First-principles data

GdSi on a Si (001) substrate, with Ir segregated at the interface was studied in DFT-r2SCAN, where its specific interface energy γi equals 0.53 J/m².

the Zn₀.₁₈₇₅Cd₀.₁₂₅Mg₀.₆₈₇₅Se/ZnSe₁₋ₓTeₓ (x = 0.5) heterojunction, coherently strained to (001)-oriented InP was studied in HSE06+SOC, where its barrier height for electrons going from Zn₀.₁₈₇₅Cd₀.₁₂₅Mg₀.₆₈₇₅Se to ZnSe₀.₅Te₀.₅ equals 0.166 eV, its barrier height for holes going from Zn₀.₁₈₇₅Cd₀.₁₂₅Mg₀.₆₈₇₅Se to ZnSe₀.₅Te₀.₅ equals -1.133 eV, its theoretical bandgap of Zn₀.₁₈₇₅Cd₀.₁₂₅Mg₀.₆₈₇₅Se equals 2.905 eV and its theoretical bandgap of ZnSe₀.₅Te₀.₅ equals 1.938 eV.

Sb replacing Ge or Si at the interface between Si₀.₇₅Ge₀.₂₅ and the Si(110) substrate (1.19 × 10¹⁴ atoms per square centimeter) was studied in DFT-r2SCAN (remark: the alloy is an ordered stand-in), where its site energy when replacing silicon in the interior of Si₀.₇₅Ge₀.₂₅, with the main interface site taken as zero equals 0.01 eV and its site energy when replacing germanium in the interior of Si₀.₇₅Ge₀.₂₅, with the main interface site taken as zero equals 0.00 eV.

Within r2SCAN+rVV10 with HSE06 band edges, a PdTe₂ contact to ML GaTe (remark: this method failed a lab check: a barrier's change between two contacts, against spectra) is found to have an Ec − EF at the interface of 1.071 eV and an EF − Ev at the interface of 1.051 eV.

Within HSE06+SOC, the Ge/Hg₀.₁₈₇₅Zn₀.₅₆₂₅Mg₀.₂₅S heterojunction, coherently strained to (110)-oriented Ge is found to have a barrier height for holes going from Ge to Hg₀.₁₈₇₅Zn₀.₅₆₂₅Mg₀.₂₅S of 2.069 eV, a theoretical bandgap of Ge of 0.716 eV and a theoretical bandgap of Hg₀.₁₈₇₅Zn₀.₅₆₂₅Mg₀.₂₅S of 2.507 eV.

a Co₂MnSi (110)/Sb₂Se₃ (100) junction was studied in r2SCAN+rVV10 (remark: this method failed a lab check: work of separation), where its ideal work of separation (W_sep) equals 1.84 J/m².

MgCu₂ (100) on SiO₂ (001) (I-42d) was studied in r2SCAN+rVV10 with HSE06 band edges (remark: this method failed a lab check: a barrier's change between two metals on one substrate), where its Ec − EF at the interface equals 2.33 eV and its EF − Ev at the interface equals 5.50 eV.

Within r2SCAN with HSE06 band edges, crystalline W₃NbC₄ on a-Al₂O₃ (remark: a learned potential made the glass; doubtful) is found to have an EF − Ev at the interface of 4.366 eV.